Computed values

At the transition-state theory on RPBE//r2SCAN+rVV10 level, the reaction O-W(NtBu)2(NMe2)* + NH3 → O-W(NtBu)(NH2)(NHtBu)(NMe2)* (addition across a double bond; following O-H* + W(NtBu)2(NMe2)2 → O-W(NtBu)2(NMe2)* + HNMe2; the grafted W is bonded to one O of the surface) on α-cristobalite SiO2(101) at a hydroxyl coverage of 4.9 nm⁻² (one OH per silanol Si) (1.63 nm² cell) (remark: not checked against measurements) shows a log_10 r for barrier crossing from the gas phase (r in s⁻¹ per unoccupied site, p = 1 Torr, T = 100 °C) of -17.4, a log_10 r for barrier crossing from the gas phase (r in s⁻¹ per unoccupied site, p = 1 Torr, T = 200 °C) of -13.3, a log_10 r for barrier crossing from the gas phase (r in s⁻¹ per unoccupied site, p = 1 Torr, T = 300 °C) of -10.6 and a log_10 r for barrier crossing from the gas phase (r in s⁻¹ per unoccupied site, p = 1 Torr, T = 400 °C) of -8.7.
According to transition-state theory on HSE06-D3(BJ)//r2SCAN+rVV10, the etch step CH2F2(g) → CH2F (on 1 S) + F (on 1 Zn) (CH2F2 breaking its C-F bond) on bare ZnS(110) (zinc-blende phase) (1.22 nm² cell) (remark: not checked against measurements) has a log10 of the pseudo-first-order rate constant in s⁻¹ per free site, from the gas at 1 Torr and 25 °C of -18.3, a log10 of the pseudo-first-order rate constant in s⁻¹ per free site, from the gas at 1 Torr and 250 °C of -9.7, a log10 of the pseudo-first-order rate constant in s⁻¹ per free site, from the gas at 1 Torr and 600 °C of -4.9, a lg(k/s⁻¹) at 25 °C, reactant already adsorbed of -12.9, a lg(k/s⁻¹) at 250 °C, reactant already adsorbed of -2.2 and a lg(k/s⁻¹) at 600 °C, reactant already adsorbed of 3.4.
According to transition-state theory on r2SCAN+rVV10, the etch step CHF3(g) → CHF2 (on 1 Ge) + F (on 1 Si) (CHF3 breaking its C-F bond) on bare (100) surface of Si0.5Ge0.5, p(2×2) reconstructed with tilted dimers (1.22 nm² cell) (remark: not checked against measurements; one random arrangement of the alloy) has a common logarithm of the rate in s⁻¹ per empty site for crossing the barrier from the gas at 1 Torr and 25 °C of -3.2, a common logarithm of the rate in s⁻¹ per empty site for crossing the barrier from the gas at 1 Torr and 250 °C of -1.1, a common logarithm of the rate in s⁻¹ per empty site for crossing the barrier from the gas at 1 Torr and 600 °C of 0.3, a log10 of the rate constant in s⁻¹ for passage from the adsorbed state through the TS at 25 °C of 3.3, a log10 of the rate constant in s⁻¹ for passage from the adsorbed state through the TS at 250 °C of 6.8 and a log10 of the rate constant in s⁻¹ for passage from the adsorbed state through the TS at 600 °C of 8.8.
At the transition-state theory on r2SCAN+rVV10 level, the etch step (*Ge)2(*GeH)Ge• + CCl4(g) → (*Ge)2(*GeH)GeCl + CCl3(g) (the dangling bond taking Cl from CCl4) on (100) germanium with a 2×1 dimer reconstruction and every dimer atom singly H-terminated (1.28 nm² cell) (remark: this method missed its lab check on barriers; semilocal DFT tends to lower or remove radicals' barriers) shows a common logarithm of the rate in s⁻¹ per empty site for crossing the barrier from the gas at 1 Torr and 250 °C of 4.5 and a common logarithm of the rate in s⁻¹ per empty site for crossing the barrier from the gas at 1 Torr and 600 °C of 3.8.
According to transition-state theory on r2SCAN+rVV10, the etch step (*N)2(*NH)SiCl + H2O(g) → (*N)2(*NH)Si(OH) + HCl(g) (H2O replacing Cl) on β-phase Si3N4 (0001) surface functionalized with NH2 at 6.0 groups/nm² and NH at 6.0 groups/nm² (1.50 nm² cell) (remark: this method missed its lab check on barriers; the saddle may be that of another motion) has a common logarithm of the rate in s⁻¹ per empty site for crossing the barrier from the gas at 1 Torr and 25 °C of -17.4, a common logarithm of the rate in s⁻¹ per empty site for crossing the barrier from the gas at 1 Torr and 250 °C of -8.4, a common logarithm of the rate in s⁻¹ per empty site for crossing the barrier from the gas at 1 Torr and 600 °C of -3.5, a log10 of the rate constant in s⁻¹ for passage from the adsorbed state through the TS at 25 °C of -14.2, a log10 of the rate constant in s⁻¹ for passage from the adsorbed state through the TS at 250 °C of -2.5 and a log10 of the rate constant in s⁻¹ for passage from the adsorbed state through the TS at 600 °C of 3.8.
According to transition-state theory on rev-vdW-DF2//r2SCAN+rVV10, the reaction Fe(CO)5 → Fe(CO)4* + CO (neutral ligand's displacement) on (0001)-oriented α-Al2O3 with a hydroxylated surface, 15.3 bridge-bonded OH per nm² (1.37 nm² cell) (remark: not checked against measurements) has a lg(r/s⁻¹) per free surface site, gas → TS, 1 Torr, 100 °C of -16.1, a lg(r/s⁻¹) per free surface site, gas → TS, 1 Torr, 200 °C of -12.3, a lg(r/s⁻¹) per free surface site, gas → TS, 1 Torr, 300 °C of -9.8, a lg(r/s⁻¹) per free surface site, gas → TS, 1 Torr, 400 °C of -8.0, a common logarithm of the rate constant in s⁻¹ for the adsorbed reactant to cross the barrier at 100 °C of -9.7 and a common logarithm of the rate constant in s⁻¹ for the adsorbed reactant to cross the barrier at 200 °C of -4.8.
According to transition-state theory on r2SCAN+rVV10, the reaction SiH4(g) → SiH3* + H* (dissociative adsorption; SiH3 goes to the As atom and H to the In atom) at two bonded surface atoms (bare In and bare As) on clean InAs (110) facet (1.57 nm² cell) (remark: this method missed its lab check on barriers) has a lg(r/s⁻¹) per free surface site, gas → TS, 1 Torr, 400 °C of -4.4, a lg(r/s⁻¹) per free surface site, gas → TS, 1 Torr, 550 °C of -3.1, a lg(r/s⁻¹) per free surface site, gas → TS, 1 Torr, 700 °C of -2.1, a common logarithm of the rate constant in s⁻¹ for the adsorbed reactant to cross the barrier at 400 °C of 2.7, a common logarithm of the rate constant in s⁻¹ for the adsorbed reactant to cross the barrier at 550 °C of 4.3 and a common logarithm of the rate constant in s⁻¹ for the adsorbed reactant to cross the barrier at 700 °C of 5.5.
According to transition-state theory on RPBE//r2SCAN+rVV10, the reaction O-H* + InMe3 → O-InMe2* + CH4 (first ligand exchange) on hydroxylated (0001) surface of hexagonal La2O3 with 10.0 OH groups per nm² (1.20 nm² cell) (remark: r2SCAN+rVV10 missed its lab check on barriers) has a lg(r/s⁻¹) per free surface site, gas → TS, 1 Torr, 200 °C of -7.5, a lg(r/s⁻¹) per free surface site, gas → TS, 1 Torr, 300 °C of -6.4, a lg(r/s⁻¹) per free surface site, gas → TS, 1 Torr, 400 °C of -5.6, a common logarithm of the rate constant in s⁻¹ for the adsorbed reactant to cross the barrier at 100 °C of -0.1, a common logarithm of the rate constant in s⁻¹ for the adsorbed reactant to cross the barrier at 200 °C of 2.5 and a common logarithm of the rate constant in s⁻¹ for the adsorbed reactant to cross the barrier at 300 °C of 4.2.
According to transition-state theory on ωB97M-V//r2SCAN+rVV10, the etch step CHF3(g) → CF2 (on 1 C and 1 Si) + F (on 1 Si) + H (on 1 C) (CHF3 breaking its C-F bond) on uncovered 4H-SiC(11-20) (1.07 nm² cell) (remark: not checked against measurements; other bonds change too) has a log10 of the pseudo-first-order rate constant in s⁻¹ per free site, from the gas at 1 Torr and 250 °C of 4.0, a log10 of the pseudo-first-order rate constant in s⁻¹ per free site, from the gas at 1 Torr and 600 °C of 3.4, a lg(k/s⁻¹) at 25 °C, reactant already adsorbed of 8.7, a lg(k/s⁻¹) at 250 °C, reactant already adsorbed of 10.3 and a lg(k/s⁻¹) at 600 °C, reactant already adsorbed of 11.2.
According to transition-state theory on RPBE//r2SCAN+rVV10, the reaction PH3(g) → PH2* + H* (dissociative adsorption; PH2 goes to the N atom and H to the In atom) at two bonded surface atoms (bare In and bare N) on clean InN (10-10) facet (1.61 nm² cell) (remark: r2SCAN+rVV10 missed its lab check on barriers) has a lg(r/s⁻¹) per free surface site, gas → TS, 1 Torr, 400 °C of 0.0, a lg(r/s⁻¹) per free surface site, gas → TS, 1 Torr, 550 °C of 0.3, a lg(r/s⁻¹) per free surface site, gas → TS, 1 Torr, 700 °C of 0.6, a common logarithm of the rate constant in s⁻¹ for the adsorbed reactant to cross the barrier at 400 °C of 6.3, a common logarithm of the rate constant in s⁻¹ for the adsorbed reactant to cross the barrier at 550 °C of 7.3 and a common logarithm of the rate constant in s⁻¹ for the adsorbed reactant to cross the barrier at 700 °C of 8.0.
At the transition-state theory on rev-vdW-DF2//r2SCAN+rVV10 level, the reaction GeCl4(g) → GeCl3* + Cl* (dissociative adsorption) at two top atoms that face each other across a trough (bare Si and bare Si) on Si(110) with H termination away from the reaction site (1.25 nm² cell) (remark: r2SCAN+rVV10 missed its lab check on barriers) shows a lg(r/s⁻¹) per free surface site, gas → TS, 1 Torr, 800 °C of 4.2 and a lg(r/s⁻¹) per free surface site, gas → TS, 1 Torr, 1000 °C of 4.0.
At the transition-state theory on RPBE//r2SCAN+rVV10 level, the ligand transfer O* + CCl4 → O-CCl3* + Cl*, which hands Cl to a top Ni atom (originally bonded to 5 O) on bare NiO(100) (1.38 nm² cell) (remark: not checked against measurements; a spin crossing wasn't calculated; its electronic state is in doubt; other bonds change too) shows a log10 of the pseudo-first-order rate constant in s⁻¹ per free site, from the gas at 1 Torr and 150 °C of -16.6, a log10 of the pseudo-first-order rate constant in s⁻¹ per free site, from the gas at 1 Torr and 250 °C of -12.9 and a log10 of the pseudo-first-order rate constant in s⁻¹ per free site, from the gas at 1 Torr and 350 °C of -10.4.
According to transition-state theory on HSE06-D3(BJ)//r2SCAN+rVV10, the reaction Al(CH3)3(g) + NH2* → NH(Al(CH3)2)* + CH4(g) (exchange with a surface group; the two bonds swap partners) at a surface Al atom on AlN (10-10) surface, otherwise clean (a neighbouring N bears H, 1.23 nm² cell) (remark: not checked against measurements) has a lg(r/s⁻¹) per free surface site, gas → TS, 1 Torr, 1100 °C of 1.6, a lg(r/s⁻¹) per free surface site, gas → TS, 1 Torr, 1350 °C of 1.2, a lg(r/s⁻¹) per free surface site, gas → TS, 1 Torr, 1600 °C of 1.0, a common logarithm of the rate constant in s⁻¹ for the adsorbed reactant to cross the barrier at 1100 °C of 7.3, a common logarithm of the rate constant in s⁻¹ for the adsorbed reactant to cross the barrier at 1350 °C of 8.3 and a common logarithm of the rate constant in s⁻¹ for the adsorbed reactant to cross the barrier at 1600 °C of 9.0.
According to transition-state theory on RPBE//r2SCAN+rVV10, the ligand transfer F* + SOCl2 → Cl* + SOFCl, which hands Cl to a top In atom (originally bonded to 6 F) on InF3 surface with (01-12) orientation (1.17 nm² cell) (remark: r2SCAN+rVV10 missed its lab check on barriers; the barrier may be largely the molecule's release from another site) has a log10 of the pseudo-first-order rate constant in s⁻¹ per free site, from the gas at 1 Torr and 150 °C of -7.3, a log10 of the pseudo-first-order rate constant in s⁻¹ per free site, from the gas at 1 Torr and 250 °C of -5.7 and a log10 of the pseudo-first-order rate constant in s⁻¹ per free site, from the gas at 1 Torr and 350 °C of -4.5.
At the transition-state theory on HSE06-D3(BJ)//r2SCAN+rVV10 level, the reaction Sb(CH3)3(g) → Sb(CH3)2* + CH3* (dissociative adsorption; Sb(CH3)2 goes to the Ga atom and CH3 to the As atom) at two bonded surface atoms (bare Ga and bare As) on clean cation-polar (A) GaAs(111)-2×2 surface (1.66 nm² cell) (remark: r2SCAN+rVV10 missed its lab check on barriers; a structure isn't fully relaxed) shows a lg(r/s⁻¹) per free surface site, gas → TS, 1 Torr, 400 °C of -11.5, a lg(r/s⁻¹) per free surface site, gas → TS, 1 Torr, 550 °C of -9.1, a lg(r/s⁻¹) per free surface site, gas → TS, 1 Torr, 700 °C of -7.4, a common logarithm of the rate constant in s⁻¹ for the adsorbed reactant to cross the barrier at 400 °C of -7.2, a common logarithm of the rate constant in s⁻¹ for the adsorbed reactant to cross the barrier at 550 °C of -3.5 and a common logarithm of the rate constant in s⁻¹ for the adsorbed reactant to cross the barrier at 700 °C of -1.0.
At the transition-state theory on RPBE//r2SCAN+rVV10 level, the etch step CCl4(g) → CCl3 (near the surface, with no covalent bond to it) + Cl (on 1 Ti), with the surface's Ti-O and Ti-O parted, where the CCl3 is held as a cation (CCl4 breaking its C-Cl bond) on pristine anatase TiO2(001) (1.28 nm² cell) (remark: not checked against measurements; the saddle may be that of another motion; the surface is metastable, as it has a lower form) shows a log10 of the pseudo-first-order rate constant in s⁻¹ per free site, from the gas at 1 Torr and 25 °C of -13.3, a log10 of the pseudo-first-order rate constant in s⁻¹ per free site, from the gas at 1 Torr and 250 °C of -6.6 and a log10 of the pseudo-first-order rate constant in s⁻¹ per free site, from the gas at 1 Torr and 600 °C of -3.0.
At the transition-state theory on rev-vdW-DF2//r2SCAN+rVV10 level, the ligand transfer F* + BCl3 → Cl* + BFCl2, which hands Cl to a top Al atom (originally bonded to 5 F) on glassy AlF3 (1.39 nm² cell) (remark: r2SCAN+rVV10 missed its lab check on barriers; one site of one small amorphous model; the barrier may be largely the molecule's release from another site) shows a log10 of the pseudo-first-order rate constant in s⁻¹ per free site, from the gas at 1 Torr and 150 °C of 0.4, a log10 of the pseudo-first-order rate constant in s⁻¹ per free site, from the gas at 1 Torr and 250 °C of 0.5, a log10 of the pseudo-first-order rate constant in s⁻¹ per free site, from the gas at 1 Torr and 350 °C of 0.6, a lg(k/s⁻¹) at 150 °C, reactant already adsorbed of 5.3, a lg(k/s⁻¹) at 250 °C, reactant already adsorbed of 6.6 and a lg(k/s⁻¹) at 350 °C, reactant already adsorbed of 7.4.
At the transition-state theory on r2SCAN+rVV10 level, the etch step CH3F(g) → CH3 (on 2 Ag) + F (on 3 Ag) (CH3F breaking its C-F bond) on adsorbate-free Ag(111) (1.15 nm² cell) (remark: not checked against measurements) shows a log10 of the pseudo-first-order rate constant in s⁻¹ per free site, from the gas at 1 Torr and 25 °C of -14.3, a log10 of the pseudo-first-order rate constant in s⁻¹ per free site, from the gas at 1 Torr and 250 °C of -6.2, a log10 of the pseudo-first-order rate constant in s⁻¹ per free site, from the gas at 1 Torr and 600 °C of -1.6, a lg(k/s⁻¹) at 25 °C, reactant already adsorbed of -9.0, a lg(k/s⁻¹) at 250 °C, reactant already adsorbed of 0.6 and a lg(k/s⁻¹) at 600 °C, reactant already adsorbed of 5.8.
According to transition-state theory on rev-vdW-DF2//r2SCAN+rVV10, the reaction TiCl4 → TiCl3* + Cl* (dissociative adsorption) on bare Au(111) (1.16 nm² cell) (remark: r2SCAN+rVV10 missed its lab check on barriers) has a lg(r/s⁻¹) per free surface site, gas → TS, 1 Torr, 100 °C of -2.5, a lg(r/s⁻¹) per free surface site, gas → TS, 1 Torr, 200 °C of -1.7, a lg(r/s⁻¹) per free surface site, gas → TS, 1 Torr, 300 °C of -1.1, a lg(r/s⁻¹) per free surface site, gas → TS, 1 Torr, 400 °C of -0.7, a common logarithm of the rate constant in s⁻¹ for the adsorbed reactant to cross the barrier at 100 °C of 2.7 and a common logarithm of the rate constant in s⁻¹ for the adsorbed reactant to cross the barrier at 200 °C of 4.7.
At the transition-state theory on rev-vdW-DF2//r2SCAN+rVV10 level, the reaction O-AlMe2* + H2O → O-AlMe(OH)* + CH4 (co-reactant's ligand exchange; following O-H* + AlMe3 → O-AlMe2* + CH4; the grafted Al is bonded to two O and one OH of the surface) on hydroxylated monoclinic-phase HfO2(001) at 7.6 bridging OH per nm² (1.06 nm² cell) (remark: r2SCAN+rVV10 missed its lab check on barriers; the barrier may be largely the molecule's release from another site) shows a log_10 r for barrier crossing from the gas phase (r in s⁻¹ per unoccupied site, p = 1 Torr, T = 200 °C) of 0.8, a log_10 r for barrier crossing from the gas phase (r in s⁻¹ per unoccupied site, p = 1 Torr, T = 300 °C) of 0.9, a log_10 r for barrier crossing from the gas phase (r in s⁻¹ per unoccupied site, p = 1 Torr, T = 400 °C) of 1.0, a lg(k/s⁻¹) for passage over the barrier from the adsorbed state at 100 °C of 0.1, a lg(k/s⁻¹) for passage over the barrier from the adsorbed state at 200 °C of 2.8 and a lg(k/s⁻¹) for passage over the barrier from the adsorbed state at 300 °C of 4.6.
According to transition-state theory on rev-vdW-DF2//r2SCAN+rVV10, the ligand transfer F* + SiHCl(CH3)2 → Cl* + SiHF(CH3)2, which hands Cl to a top Hf atom (originally bonded to 6 F) on glassy HfOF2 (1.39 nm² cell) (remark: r2SCAN+rVV10 missed its lab check on barriers; a higher saddle may lie on the way; one site of one small amorphous model; the barrier may be largely the molecule's release from another site) has a log10 of the pseudo-first-order rate constant in s⁻¹ per free site, from the gas at 1 Torr and 150 °C of -2.8, a log10 of the pseudo-first-order rate constant in s⁻¹ per free site, from the gas at 1 Torr and 250 °C of -2.2, a log10 of the pseudo-first-order rate constant in s⁻¹ per free site, from the gas at 1 Torr and 350 °C of -1.8, a lg(k/s⁻¹) at 150 °C, reactant already adsorbed of 1.4, a lg(k/s⁻¹) at 250 °C, reactant already adsorbed of 3.4 and a lg(k/s⁻¹) at 350 °C, reactant already adsorbed of 4.8.
At the transition-state theory on rev-vdW-DF2//r2SCAN+rVV10 level, the ligand transfer F* + CCl4 → Cl* + CFCl3, which hands Cl to a top Hf atom (originally bonded to 6 F) on HfF4 surface with (100) orientation (1.52 nm² cell) (remark: r2SCAN+rVV10 missed its lab check on barriers) shows a log10 of the pseudo-first-order rate constant in s⁻¹ per free site, from the gas at 1 Torr and 150 °C of -1.2, a log10 of the pseudo-first-order rate constant in s⁻¹ per free site, from the gas at 1 Torr and 250 °C of -0.7, a log10 of the pseudo-first-order rate constant in s⁻¹ per free site, from the gas at 1 Torr and 350 °C of -0.3, a lg(k/s⁻¹) at 150 °C, reactant already adsorbed of 7.3, a lg(k/s⁻¹) at 250 °C, reactant already adsorbed of 8.3 and a lg(k/s⁻¹) at 350 °C, reactant already adsorbed of 9.0.
At the transition-state theory on rev-vdW-DF2//r2SCAN+rVV10 level, the reaction O-AlMeCl* + H2O → O-AlCl(OH)* + CH4 (co-reactant's ligand exchange; following O-H* + AlMe2Cl → O-AlMeCl* + CH4; the grafted Al is bonded to two O and one OH of the surface) on hydroxylated monoclinic-phase ZrO2(001) at 7.5 bridging OH per nm² (1.07 nm² cell) (remark: r2SCAN+rVV10 missed its lab check on barriers; a higher saddle may lie on the way; the barrier may be largely the molecule's release from another site) shows a log_10 r for barrier crossing from the gas phase (r in s⁻¹ per unoccupied site, p = 1 Torr, T = 200 °C) of 0.8, a log_10 r for barrier crossing from the gas phase (r in s⁻¹ per unoccupied site, p = 1 Torr, T = 300 °C) of 1.0, a log_10 r for barrier crossing from the gas phase (r in s⁻¹ per unoccupied site, p = 1 Torr, T = 400 °C) of 1.2, a lg(k/s⁻¹) for passage over the barrier from the adsorbed state at 100 °C of 0.0, a lg(k/s⁻¹) for passage over the barrier from the adsorbed state at 200 °C of 2.7 and a lg(k/s⁻¹) for passage over the barrier from the adsorbed state at 300 °C of 4.5.
According to transition-state theory on HSE06-D3(BJ)//r2SCAN+rVV10, the reaction SiHCl3(g) → SiHCl2* + Cl* (dissociative adsorption; SiHCl2 goes to the Ge atom and Cl to the B atom) at the two atoms of one dimer (bare Ge and bare B) on otherwise H-passivated Ge(001)-2×1 surface (2.56 nm² cell) (remark: r2SCAN+rVV10 missed its lab check on barriers) has a lg(r/s⁻¹) per free surface site, gas → TS, 1 Torr, 300 °C of 1.3, a lg(r/s⁻¹) per free surface site, gas → TS, 1 Torr, 400 °C of 1.2, a lg(r/s⁻¹) per free surface site, gas → TS, 1 Torr, 500 °C of 1.2, a common logarithm of the rate constant in s⁻¹ for the adsorbed reactant to cross the barrier at 300 °C of 7.9, a common logarithm of the rate constant in s⁻¹ for the adsorbed reactant to cross the barrier at 400 °C of 8.4 and a common logarithm of the rate constant in s⁻¹ for the adsorbed reactant to cross the barrier at 500 °C of 8.8.